- ZnO(101̄0) (wurtzite, clean surface), surface Zn atom (bonded to 2 O, and to 2 F of the adsorbate; 0.1 Å below the adsorbate-free surface's top heavy atom) beside reacted MoF6 (split into F5MoO (with O from the slab, on Zn) and F (on Zn)), coverage 0.75 per nm²: PBEsol ΔSCF on r²SCAN+rVV10 geometries (remark: its lab check passed, but had no case like this; other products may be lower) Zn 2p3/2 binding energy shift relative to the substrate peak 0.87 eV